Calculated properties

With r2SCAN molecular dynamics, we obtain for one impact of a neutral 25 eV Ne atom on clean (100) surface of silicon with buckled dimers in a p(2×2) arrangement (0° off normal, aimed 0.1 Å from the uppermost Si, initial line of flight 0.10 Å from top Si and 1.82 Å from Si at depth 1.4 Å, T_sub = 0 K, depth w.r.t. the uppermost host atom (+ below, − above)) (remark: one trajectory, not a mean) a shortest projectile–atom distance in the 0.8 fs snapshot of 3.28 Å, a shortest projectile–atom distance in the 5.1 fs snapshot of 2.63 Å, a shortest projectile–atom distance in the 9.3 fs snapshot of 1.99 Å, a shortest projectile–atom distance in the 13.8 fs snapshot of 1.39 Å, a shortest projectile–atom distance in the 17.1 fs snapshot of 1.16 Å and a shortest projectile–atom distance in the 29.6 fs snapshot of 2.55 Å. With r2SCAN molecular dynamics, we obtain for one impact of a neutral 15 eV He atom on bare W(100) (incident along the normal, on a line that passes 1.86 Å from W at the top and 1.91 Å from W at the top, slab at 0 K, depths below the host's highest atom, negative above it) (remark: one trajectory, not a mean) a shortest projectile–atom distance in the 253.9 fs snapshot of 1.67 Å.